DFT results

[PBEsol+D3] ordered Hg0.4Zn0.6S0.8Se0.2(11-20) surface (R3m), 4.0 Å thick film (remark: doubtful: it includes the strain energy of another functional's geometry): E_surf = 0.52 J m-2
[PBEsol] Zr2HfN3(110) surface (I4/mmm), 9.1 Å thick film: E_surf = 1.68 J m-2
[r2SCAN] L10 FeNi(110) surface, 5.2 Å thick film (remark: doubtful: it includes the strain energy of another functional's geometry): E_surf = 2.55 J m-2
[PBEsol] Bi2O2Se(101) surface (I4/mmm), 7.4 Å thick film: E_surf = 0.48 J m-2
[MACE-MPA-0 (machine-learned potential)] MoW2(10-10) surface (P-3m1), 7.7 Å thick film: E_surf = 3.64 J m-2
[PBEsol] TaScB2(100) surface (Pmn21), 6.3 Å thick film: E_surf = 2.94 J m-2
[WC] NiCu3(111) surface (Pm-3m), 8.2 Å thick film (remark: doubtful: it includes the strain energy of another functional's geometry): E_surf = 1.76 J m-2
[PBEsol] LiNbO3-type ZnGeO3 (R3c), (11-20) surface, 10.1 Å film: E_surf = 1.21 J m-2
[SevenNet-0 (machine-learned potential)] TiHfC(11-20) surface (R3m), 6.3 Å thick film: E_surf = 2.28 J m-2
[WC] B2 CsCl(110) surface, 8.6 Å thick film (remark: doubtful: it includes the strain energy of another functional's geometry): E_surf = 0.16 J m-2
[r2SCAN] YBe2N2Br(11-20) surface (P-6m2), 4.7 Å thick film (remark: doubtful: it includes the strain energy of another functional's geometry): E_surf = 0.25 J m-2
[PET-MAD-S 1.6 (machine-learned potential)] TaTiSiGe(010) surface (Cm), 3.6 Å thick film: E_surf = 1.81 J m-2
[PBE] CuScSe2 (I-42d), (110) surface, 8.0 Å film (remark: doubtful: it includes the strain energy of another functional's geometry): E_surf = 0.26 J m-2
[PET-OMat-S (machine-learned potential)] AlBN2(11-20) surface (R3m), 4.3 Å thick film: E_surf = 1.58 J m-2
[MACE-MPA-0 (machine-learned potential)] VTaN2(11-20) surface (P-6m2), 7.1 Å thick film: E_surf = 1.97 J m-2
[PBE] FeSi-type RuSi(001) surface, 4.7 Å thick film: E_surf = 1.99 J m-2
[PBEsol] trirutile-type Ta2MgO6(001) surface, 18.4 Å thick film: E_surf = 2.24 J m-2
[MACE-MPA-0 (machine-learned potential)] ordered AlP0.5As0.5(11-20) surface (P3m1), 11.8 Å thick film: E_surf = 0.64 J m-2
[PBE] ordered Ga0.4Al0.6P0.6As0.4(100) surface (Imm2), 5.9 Å thick film: E_surf = 0.80 J m-2
[revPBE] rocksalt AlN(001) surface, 10.1 Å thick film (remark: doubtful: it includes the strain energy of another functional's geometry): E_surf = 1.08 J m-2
[PBE+D3(BJ)] CuPt-type In0.5Ga0.5As(11-20) surface, 12.5 Å thick film (remark: doubtful: it includes the strain energy of another functional's geometry): E_surf = 0.68 J m-2
[PBE] Mg3ZnO4 (P4/mmm), (110) surface, 8.5 Å film: E_surf = 0.80 J m-2
[r²SCAN+SOC] Au2InSb (P21/m), (010) surface, 8.6 Å film (remark: doubtful: it includes the strain energy of another functional's geometry): E_surf = 0.41 J m-2
[PBEsol] ordered Ga0.75Al0.25P0.25As0.75(11-20) surface (R3m), 9.9 Å thick film: E_surf = 0.75 J m-2
[LDA] PtLi(11-20) surface (P-6m2), 8.3 Å thick film: E_surf = 2.06 J m-2
[PBEsol] Ga2AlLi3S3Se3(010) surface (Cm), 11.0 Å thick film: E_surf = 0.26 J m-2
[RPBE] WMoN (P2/m), (110) surface, 9.9 Å film (remark: doubtful: it includes the strain energy of another functional's geometry): E_surf = 2.06 J m-2
[PBE] Nb2O5(010) surface (Pmmn), 6.4 Å thick film (remark: doubtful: it includes the strain energy of another functional's geometry): E_surf = 0.49 J m-2
[PET-MAD-S 1.6 (machine-learned potential)] B20 NiSi (P213), (001) surface, 8.9 Å film: E_surf = 0.95 J m-2
[PET-MAD-S 1.6 (machine-learned potential)] face-centered cubic Ac(110) surface, 7.8 Å thick film: E_surf = 0.68 J m-2
[LDA] A-type Y2O3(0001) surface, 17.4 Å thick film (remark: doubtful: it includes the strain energy of another functional's geometry): E_surf = 1.12 J m-2; vs experiment: Y2O3 (cubic, Ia-3): mean surface energy 1.66 J/m² (surface enthalpy)
[PBEsol] CsZrBr3 (P63/mmc), (10-10) surface, 20.7 Å film: E_surf = 0.10 J m-2